With DFT-r2SCAN, we obtain for Ba$_{4}$Cr$_{2}$TaS$_{9}$ (barium chromium tantalum sulfide) (P321) an elastic tensor component C$_{11}$ of 89.1 GPa, an elastic tensor component C$_{12}$ of 31.4 GPa, an elastic tensor component C$_{13}$ of 30.3 GPa, an elastic tensor component C$_{33}$ of 124 GPa, an elastic tensor component C$_{44}$ of 27.9 GPa and an elastic tensor component C$_{14}$ of -2.4 GPa.